DFT results

Calculations on YZn3 (space group Pm-3m) with HSE yield a DOS near EF (about ±0.2 eV) of 0.661 states/eV per atom and a mean Fermi velocity ⟨vF⟩ of 5.874 10⁵ m/s.
Calculations on ZrAgAl (space group P6̄m2) (uniaxial strain ε = +1.5% along [0001]) with GGA-PBEsol yield a DOS near EF (about ±0.2 eV) of 0.674 states/eV per atom, a mean Fermi velocity ⟨vF⟩ of 3.685 10⁵ m/s, a strain energy per atom of 0.661 meV per atom and a σ (uniaxial, tension positive) of 1.252 GPa.